Computed values

| Formula | Space group | System | Method | Remark | Result |
|---|---|---|---|---|---|
| 4H-SiC | - | iridium substituting for silicon, 4H polytype, charge 0, spin 1/2, on the hexagonal site of Si, about Cs symmetry, nucleus: C with 3 Si at 1.84 to 1.86 Å and 1 Ir at 2.05 Å, 2.05 Å from the atom with the most spin | HSE06 | - | A(¹³C) principal value (smallest in magnitude) 16.8 MHz; A(¹³C) principal value (second largest in magnitude) 17.0 MHz; principal ¹³C hyperfine coupling constant of largest magnitude 53.2 MHz; part of the ¹³C hyperfine constant a_iso due to core-electron spin polarization -12.9 MHz |
| N_O near the a-Al₂O₃/a-InGaZnO₄ interface | - | site with 2 Ga, 1 In and 1 Zn neighbors in amorphous InGaZnO₄, 6.6 Å away from interface 2 | HSE06 | one site in one model; a metastable level; the glass itself may hold the carrier; includes a wider rearrangement of the stack; not converged with the cell's size; an unsure charge correction; its depth differs with its charge; this method missed its lab check; includes rebonding | optical (vertical) transition level ε_opt(+1→+2) with respect to the valence band maximum of amorphous InGaZnO₄ 0.18 eV; E_rel (q: +1 → +2, after the vertical transition) 1.75 eV; ΔQ = (Σ m_i ΔR_i²)^½ between charge states +2 and +1 13.8 amu^½ Å |
| monoclinic HfO2 | P21/c | C on O's site next to Ti on Hf's site, charge +1, spin 1/2, on the O site with 3 Hf at a mean 2.08 Å, about C1 symmetry, nucleus: Ti with 1 C at 1.96 Å and 6 O at 1.99 to 2.23 Å, part of the defect, 1.96 Å from the atom with the most spin | PBEsol on HSE06 geometries | transition-metal guests' couplings missed their lab check; this charge is never the stable one; much of the isotropic part may be the PAW potential's error; the orbital term is left out, and may be large | isotropic part of the ⁴⁷Ti hyperfine tensor 4.30 MHz |
| the transition state of the gas-phase abstraction Ti(CH3)Cl3 + SiH3 → Ti(CH3)Cl2 + SiH3Cl | - | doublet path | ωB97X-D3(BJ) | - | d(Ti–Cl) of the breaking bond 2.25 Å; Mayer bond order of the breaking Ti–Cl bond 0.95; forming Si–Cl bond length 2.82 Å; MBO(Si···Cl) for the bond being formed 0.20 |
| a single Ag adatom on bare wurtzite ZnO(10-10) | - | - | transition-state theory on HSE06//r2SCAN+rVV10 with r2SCAN+rVV10's prefactor | the same calculation in r2SCAN+rVV10 missed its lab check on barriers | jump rate per path along the easiest diffusion direction at 25 °C 7.2e+09 s⁻¹; jump rate per path along the easiest diffusion direction at 100 °C 1.9e+10 s⁻¹ |
| wurtzite AlN | #186 | boron–scandium complex (B(Al)–Sc(Al)), charge -1, spin 1/2, about C1 symmetry, nucleus: Al with 4 N at 1.88 to 1.90 Å, 5.31 Å from the atom with the most spin | HSE06 | the sign means little, as η is near 1 | quadrupole coupling constant C_Q(²⁷Al) 2.12 MHz; quadrupolar asymmetry parameter η_Q 0.95 |
| bare Rh(111) substrate | - | ordered monolayer of the alcohol C4H10O (R-OH → RO* + ½ H2, R = butyl), areal density 5.36 nm⁻², 1-molecule supercell | optB88-vdW on rev-vdW-DF2 geometries | not checked against measurements | reaction energy per molecule relative to the uncoated surface and gas-phase molecules (negative = favorable) -0.66 eV |
| otherwise H-terminated Ge(001)-(2×1) | - | reaction F* + H* → HF(g) (recombinative desorption) at facing atoms of two dimer rows (Ge-F and Ge-H), periodic surface cell, 2.56 nm² | transition-state theory on HSE06-D3(BJ)//r2SCAN+rVV10 | r2SCAN+rVV10 missed its lab check on barriers; a state with two lone dangling bonds may have a lower, spin-polarized form | log10(k/s⁻¹) at 300 °C -5.8; log10(k/s⁻¹) at 400 °C -2.9; log10(k/s⁻¹) at 500 °C -0.8 |
| gaseous NbCl5(PH3) | - | name: pentachloro(phosphine)niobium | binary-encounter-Bethe (BEB) theory on G0W0 levels//ωB97X-D3(BJ) | not checked against measurements | electron-impact total ionization cross section (TICS) at 100 eV 25.7 Å²; electron-impact total ionization cross section (TICS) at 200 eV 19.6 Å²; electron-impact total ionization cross section (TICS) at 500 eV 11.2 Å²; electron-impact total ionization cross section (TICS) at 1000 eV 6.68 Å² |
| bare α-quartz SiO2(0001), closed by siloxane bridges | - | reaction NH3 → NH2* + H* (dissociative adsorption), 1.44 nm² cell | RPBE//r2SCAN+rVV10 | not checked against measurements; another bond may react more easily; may be largely strain | reaction energy ΔE_r with respect to the isolated reactants 2.57 eV |
| [Al(C₂H₄NO₂)₃] in aqueous solution | - | octahedral, singlet, ligand bound by 3 amine N and 3 carboxyl O; ligand, in any protonation state: glycinate | ωB97M-V/SMD//B3LYP-D4 with no outer waters | - | HOMO level -10.236 eV; lowest unoccupied molecular orbital (LUMO) energy (state may be diffuse) 0.649 eV; continuum solvation free energy ΔG_solv -236.2 kJ/mol; dipole moment μ 13.52 D |
| hydroxyl-covered MgO(111) with a starting bridging OH coverage of 13.1 nm⁻², after ligand exchange of 9.8 OH per nm² for F | - | 0.92 nm^2 surface supercell | RPBE//r2SCAN+rVV10 | - | vacuum potential energy step change from the unmodified surface, relative to the deep-slab potential 2.83 eV |
| the reaction Ti(CH3CH(CH3)O)4* → Ti(CH3CH(CH3)O)3(CH3C(CH3)O)* + H* on Si-terminated C54-TiSi2(111) precovered with 17.6 Ti per nm² | - | 1.82 nm² cell | harmonic transition-state theory on rev-vdW-DF2 | this method missed its lab check on clean surfaces' barriers; an adsorbed state may be short-lived; the surface itself rearranges; only an estimate, as no saddle converged; may be too fast, as any rise to the separated fragments isn't counted | base-10 logarithm of the forward reaction rate constant in s⁻¹ at 200 °C 9.4; base-10 logarithm of the forward reaction rate constant in s⁻¹ at 300 °C 9.9; base-10 logarithm of the forward reaction rate constant in s⁻¹ at 400 °C 10.3 |
| beta-Si3N4 | P63/m | P on Si's site next to a vacancy of N, on the N site with 3 Si neighbours at a mean 1.74 Å, net spin 0 μB at charge -2 and 1 μB at charge -3 | HISS + one-dimensional multiphonon theory with HSE06 coupling | a lower electronic state was found; it has rearranged away from the named sites; the repulsion is overstated; such values missed their lab check badly, and real capture can be far faster | direct nonradiative multiphonon electron capture cross section at T = 300 K, initial charge state -2 1.6e-20 cm² |
| GaAs | F-43m | ordered alloy with Ge on 1 of 8 Ga sites, neutral Ga7GeAs8 cell of symmetry F-43m, in shear on (111) along [11-2], other stresses relaxed | r2SCAN | not checked against measurements; another distortion may set in much earlier; earlier instabilities weren't tested | theoretical shear strength at the first true-stress peak 5.70 GPa; engineering shear strain γ at the ideal shear strength 45.5 %; change in ideal shear strength relative to the pure host -10.3 % |
| clean CoSi₂(111) surface with Si–Co–Si trilayer termination | - | surface Co atom (bonded to 7 Si, and to I of the adsorbate; 0.5 Å below the adsorbate-free surface's top heavy atom; one of 3 alike) beside reacted SiI4 (split into I2Si (on Co and Si) and 2 × I (on Co and Si)), coverage 0.91 × 10¹⁴ cm⁻² | RPBE ΔSCF on r2SCAN+rVV10 geometries | its lab check passed, but had no case like this; other products may be lower | cobalt 2p3/2 core-electron binding energy shift (ΔCEBE) from the same level in the substrate -0.13 eV |